Computed values

| crystal | case | method | remark | result |
|---|---|---|---|---|
| aqueous cleavage of the Si-O bond of Si(SiH3)3-OH (a cluster model of silicon) by water (helped by H3PO4) | with 3 extra water molecules treated explicitly, 1 mol L⁻¹ etchant, direct pathway involving no adduct | ωB97M-V/SMD//B3LYP-D4 | this method missed its lab check | Gibbs energy of activation at 25 °C taken as the largest increase from the reactants or any preceding minimum 73.2 kJ mol⁻¹; log₁₀(k_TST/s⁻¹) per bond (25 °C, [etchant] = 1 M) 0.0; log10 of the bimolecular Eyring rate constant per bond (L mol⁻¹ s⁻¹, 25 °C, dilute limit) 0.0 |
| the aqueous oxidation of the Ge-Ge bond of GeH(GeH3)2-GeH3 (a cluster model of germanium) by ClO⁻ | 3 further explicit waters, etchant at 1 mol/L, one-step oxidation | ωB97M-V/SMD//B3LYP-D4 | this method missed its lab check; only the oxidant's O transfer was searched, and its Cl transfer may be much faster; ωB97M-V's barriers for Ge and SiGe are far above those from measured etch rates | Gibbs energy of activation at 25 °C taken as the largest increase from the reactants or any preceding minimum 123.2 kJ mol⁻¹; log₁₀(k_TST/s⁻¹) per bond (25 °C, [etchant] = 1 M) -8.8; log10 of the bimolecular Eyring rate constant per bond (L mol⁻¹ s⁻¹, 25 °C, dilute limit) -8.8 |
| the aqueous oxidation of the Si-Si bond of SiH(SiH3)(OH)-SiH3 (a cluster model of silicon) by H2O2 with HCl | 3 further explicit waters, etchant at 1 mol/L, its parts already together, multistep oxidation | ωB97M-V/C-PCM//B3LYP-D4 | this method missed its lab check | Gibbs energy of activation at 25 °C taken as the largest increase from the reactants or any preceding minimum 96.0 kJ mol⁻¹; log10 of the pseudo-first-order Eyring rate constant per bond in s⁻¹ at 25 °C and 1 mol/L preassociated etchant -4.0 |
| NH3-mediated water attack that cleaves the Si–C bond of Si(OSiH3)2(OH)-CH3 (a molecular model of a low-κ organosilicate) in aqueous solution | plus 3 explicit H2O, etchant conc. 1 M, proceeding associatively | r2SCAN-D4/SMD//B3LYP-D4 | this method missed its lab check | Gibbs energy of activation at 25 °C taken as the largest increase from the reactants or any preceding minimum 149.8 kJ mol⁻¹; log₁₀(k_TST/s⁻¹) per bond (25 °C, [etchant] = 1 M) -13.5 |
| rupture of the Si–N linkage upon OH⁻ attack on SiF3–NHSiH3 (a molecular model of silicon nitride) in aqueous media | 4 added explicit waters, c(etchant) = 1 mol/L, associative path instead of the lowest path located | DLPNO-CCSD(T)/CBS//B3LYP-D4 plus ωB97M-V/SMD solvation | this method missed its lab check; ωB97M-V's Si-N barriers are far below those from measured etch rates | Gibbs energy of activation at 25 °C taken as the largest increase from the reactants or any preceding minimum 59.3 kJ mol⁻¹ |
| H3PO4 attack on Si(OH)3-OH in water with cleavage of the Si-O bond | 4 added explicit waters, c(etchant) = 1 mol/L, associative path instead of the lowest path located | PBE0-D3(BJ)/SMD//B3LYP-D4 | this method missed its lab check | Gibbs energy of activation at 25 °C taken as the largest increase from the reactants or any preceding minimum 67.5 kJ mol⁻¹ |
| reaction in which HF, acting with the H3O⁺ cation, splits the Sn–O bond of SnF3–OSi(OH)3 (a cluster model of tin silicate) in water | reactants plus 3 explicit H2O, preformed etchant complex conc. 1 M, incoming group attaches to the metal first | LC-ωPBE-D3(BJ)/SMD//B3LYP-D4 | this method missed its lab check; the metal has fewer neighbors than in many solids, so may react far more easily than its film; the metal may hold too few waters; ωB97M-V's barriers on metals are below measured ones; forms with a further bridge, which can be much lower, were left out | Gibbs energy of activation at 25 °C taken as the largest increase from the reactants or any preceding minimum 40.0 kJ mol⁻¹; log10 of the pseudo-first-order Eyring rate constant per bond in s⁻¹ at 25 °C and 1 mol/L preassociated etchant 5.8 |
| OH⁻-mediated scission of the Si-O bond in Si(OH)3-OH, in water | plus 2 explicit H2O, etchant conc. 1 M, proceeding associatively | DLPNO-CCSD(T)/CBS//B3LYP-D4 plus ωB97M-V/SMD solvation | this method missed its lab check | Gibbs energy of activation at 25 °C taken as the largest increase from the reactants or any preceding minimum 48.2 kJ mol⁻¹; log₁₀(k_TST/s⁻¹) per bond (25 °C, [etchant] = 1 M) 4.3 |